First-principles data

HSE06 gives InGa$_2$NAsP (Cm) (remark: doubtful: it includes the strain energy of another functional's geometry) a relative energy taking the Pm atomic ordering with 67% unlike-species pairs as zero of 3.567 meV per atom.
rev-vdW-DF2 gives GeBiSbSe$_4$ (Cm) a relative energy taking the Pm atomic ordering with 67% unlike-species pairs as zero of 1.764 meV per atom.